DFT results

[r2SCAN on r2SCAN+rVV10 geometries] Si(100)-(2×1), with one NH2 and one H on each dimer, and every NH2 on the same side of the row, surface Si atom (bonded to N and 2 Si, and to F of the adsorbate; 1.7 Å below the adsorbate-free surface's top heavy atom) beside reacted SF6 (split into F4S (with no bond to the surface) and 2 × F (on Si)), coverage 0.85 per nm² (remark: other products may be lower): Bader charge of Si (ground state) = 1.50 e, Bader charge of Si (with the core hole, counting its charge) = 0.74 e
[r²SCAN] tetragonal Pt₂Si (I4/mmm): Bader charge of Si (on the site beside 8 Pt) = 1.61 e
[r2SCAN on r2SCAN+rVV10 geometries] bare β-Si₃N₄ (10-10) surface, surface Si atom (bonded to 3 N; 0.1 Å below the adsorbate-free surface's top heavy atom; one of 2 alike) beside intact adsorbed CO, coverage 0.76 × 10¹⁴ cm⁻² (remark: a bond of the surface opens): Bader charge of Si (ground state) = 2.95 e
[r2SCAN on r2SCAN+rVV10 geometries] clean (0001) surface of hexagonal La₂O₃, Si atom (in C3H9Si; bonded to 3 C, and to O of the surface) of reacted SiHMe3 (split into C3H9Si (on O) and H (on La)), coverage 0.83 × 10¹⁴ cm⁻² (remark: other products may be lower; a little less sure, as it converged slowly): Bader charge of Si (with the core hole, counting its charge) = 2.20 e, adsorbate's gain of Bader electrons with the core hole (which overstates the charge transfer) = 0.27
[r²SCAN] ZrSiO4 (I41/amd), La on Zr's site next to a vacancy of O, charge +1, atom: Si with 4 O at 1.60 to 1.75 Å, 2.5 Å from the defect: Bader charge of Si (ground state) = 3.16 e, change in the Bader charge of Si (from the perfect crystal) = -0.03 e
[r2SCAN on r2SCAN+rVV10 geometries] silanol-terminated SiO₂ (α-cristobalite, (101) face) with 4.9 single ≡Si–OH sites per nm², Si atom (in Cl2HO3Si; bonded to O and 2 Cl, and to O of the surface) of the adsorbed product of the step O-SiHCl2* + O3 → O-SiCl2(OOOH)* (earlier: SiHCl3 binds at O-H and loses Cl as HCl), coverage 0.61 × 10¹⁴ cm⁻² (remark: the product may have lower forms): Bader charge of Si (ground state) = 3.06 e, Bader charge of Si (with the core hole, counting its charge) = 2.91 e, adsorbate's gain of Bader electrons with the core hole (which overstates the charge transfer) = 0.22
[r²SCAN] 4H-SiC (P63mc), Ca on Si's site, 4H polytype, charge -2, on the Si site with 4 C at 1.88 to 1.89 Å, atom: Si with 4 C at 1.79 to 1.93 Å, 3.1 Å from the defect: Bader charge of Si (ground state) = 2.74 e, change in the Bader charge of Si (from the perfect crystal) = 0.01 e
[r²SCAN] h-BN (P63/mmc), C on N's site next to Si on B's site, at the measured lattice, charge 0, atom: Si with 1 C at 1.64 Å and 2 N at 1.64 Å, part of the defect: Bader charge of Si (ground state) = 2.83 e
[r²SCAN] tetragonal IrO₂ (P4₂/mnm), silicon diffusion by exchange with a vacancy, substitutional on the Ir site, paired with V_Ir: Bader charge of Si (in the lowest state) = 3.29 e, magnetic moment of Si (in the lowest state) = 0 μB, relaxation volume (in the lowest state) = -11.7 Å³, shortest Si-O distance (in the lowest state) = 1.83 Å
[r2SCAN on r2SCAN+rVV10 geometries] bare Ge(100) slab with p(2×2) dimer buckling, Si atom (in I2Si; bonded to 2 I, and to Ge of the surface) of reacted SiI4 (split into I2Si (on Ge) and 2 × I (on Ge)), coverage 0.78 × 10¹⁴ cm⁻² (remark: other products may be lower): Bader charge of Si (ground state) = 0.58 e, Bader charge of Si (with the core hole, counting its charge) = 0.17 e, adsorbate's gain of Bader electrons with the core hole (which overstates the charge transfer) = 0.72
[r2SCAN on r2SCAN+rVV10 geometries] clean Pd(111) surface, Si atom (in Cl3Si; bonded to 3 Cl, and to 3 Pd of the surface) of reacted SiCl4 (split into Cl3Si (on Pd) and Cl (on Pd)), coverage 0.95 × 10¹⁴ cm⁻² (remark: other products may be lower): Bader charge of Si (ground state) = 2.18 e, Bader charge of Si (with the core hole, counting its charge) = 1.36 e, adsorbate's gain of Bader electrons with the core hole (which overstates the charge transfer) = 1.18
[r²SCAN] rhombohedral LaAlO3 (R-3c), Si on Al's site next to a vacancy of La, charge -2, atom: Si with 6 O at 1.79 to 1.85 Å, part of the defect: Bader charge of Si (ground state) = 3.22 e
[r2SCAN on r2SCAN+rVV10 geometries] clean bixbyite In₂O₃(111) surface, Si atom (in F3Si; bonded to 3 F, and to O of the surface) of reacted SiF4 (split into F3Si (on O) and F (on In)), coverage 0.56 × 10¹⁴ cm⁻² (remark: other products may be lower): Bader charge of Si (ground state) = 3.25 e, Bader charge of Si (with the core hole, counting its charge) = 3.56 e, adsorbate's gain of Bader electrons with the core hole (which overstates the charge transfer) = 0.31
[r2SCAN on r2SCAN+rVV10 geometries] Si0.5Ge0.5(100), with OH on each dimer's Si and H on its Ge, on alternate sides of the row, Si atom (in Cl5Si2; bonded to 3 Cl and Si) of the adsorbed product of the step O-H* + Si2Cl6 → O-Si(SiCl3)Cl2* + HCl (SiCl3 = trichlorosilyl), coverage 0.82 per nm² (remark: one random arrangement of the alloy; the product may have lower forms): Bader charge of Si (ground state) = 2.19 e, Bader charge of Si (with the core hole, counting its charge) = 1.36 e, adsorbate's gain of Bader electrons with the core hole (which overstates the charge transfer) = 0.11
[r2SCAN on r2SCAN+rVV10 geometries] (10-10) surface of AlN with one OH group bound to each outermost aluminum atom and one hydrogen atom to each outermost nitrogen atom, Si atom (in Cl5Si2; bonded to 2 Cl and Si, and to O of the surface) of the adsorbed product of the step O-H* + Si2Cl6 → O-Si(SiCl3)Cl2* + HCl (SiCl3 = trichlorosilyl), coverage 1.08 × 10¹⁴ cm⁻² (remark: the surface is metastable, as it has a lower form; the product may have lower forms): Bader charge of Si (ground state) = 2.40 e, Bader charge of Si (with the core hole, counting its charge) = 1.68 e, adsorbate's gain of Bader electrons with the core hole (which overstates the charge transfer) = 0.27
[r2SCAN on r2SCAN+rVV10 geometries] amorphous Al2O3 with 7.2 OH per nm², Si atom (in Cl5Si2; bonded to 3 Cl and Si) of the adsorbed product of the step O-H* + Si2Cl6 → O-Si(SiCl3)Cl2* + HCl (SiCl3 = trichlorosilyl), coverage 0.90 per nm² (remark: one small patch, and a learned potential made the glass; the surface is metastable, as it has a lower form; the product may have lower forms): Bader charge of Si (ground state) = 1.97 e, Bader charge of Si (with the core hole, counting its charge) = 1.36 e, adsorbate's gain of Bader electrons with the core hole (which overstates the charge transfer) = 0.10
[r2SCAN on r2SCAN+rVV10 geometries] anatase TiO₂(001) hydroxylated to 4.7 terminal OH groups/nm², Si atom (in C4H12NSi; bonded to 2 H and N, and to O of the surface) of the adsorbed product of the step O-H* + SiH2(NEt2)2 → O-SiH2(NEt2)* + HNEt2, coverage 0.78 × 10¹⁴ cm⁻² (remark: the real surface's full reconstruction is left out; the product may have lower forms): Bader charge of Si (ground state) = 2.89 e, Bader charge of Si (with the core hole, counting its charge) = 2.52 e, adsorbate's gain of Bader electrons with the core hole (which overstates the charge transfer) = 0.24
[r²SCAN] amorphous SiO2 between TaN(001) electrodes with 4.0 more O per nm², Si atom (bonded to 3 O at 1.63 to 1.65 Å and 1 Si at 2.41 Å; 1.5 Å from the defect's centre; 3.0 Å into the amorphous SiO2 from the electrode's outer plane) at an O vacancy (3.9 Å into the amorphous SiO2 from the electrode's outer plane) in a stack (remark: one small model of the interface): Bader charge of Si (ground state) = 2.62 e, gain of electrons on the atom with a core hole (in the bands within about 1 eV of the Fermi level) = 0.00
[r²SCAN] substitutional silicon on an zirconium site in a-Cu₅₀Zr₅₀, unweighted average over sites (remark: a learned potential made the glass): Bader charge of Si = -0.76 e, Bader volume of Si = 19.8 Å³, magnetic moment of Si = 0 μB, distance from Si to its nearest atom = 2.46 Å
[r2SCAN on r2SCAN+rVV10 geometries] pristine C54 TiSi₂(001), surface Si atom (bonded to 2 Si and 3 Ti, and to C of the adsorbate; 0.1 Å below the adsorbate-free surface's top heavy atom) beside intact adsorbed CH2, coverage 0.64 × 10¹⁴ cm⁻² (remark: the thin slab distorts; the surface is metastable, as it has a lower form): Bader charge of Si (ground state) = 0.18 e, Bader charge of Si (with the core hole, counting its charge) = -0.57 e
[r²SCAN] Pt/a-SiO₂/Pt junction with (111)-oriented electrodes, Si atom (bonded to 2 O at 1.62 to 1.63 Å and 2 Pt at 2.29 to 2.33 Å; 2.1 Å into the amorphous SiO2 from the electrode's outer plane) in a stack (remark: one small model of the interface; the stack has a lower, rebuilt form): Bader charge of Si (ground state) = 2.81 e, gain of electrons on the atom with a core hole (in the bands within about 1 eV of the Fermi level) = 0.03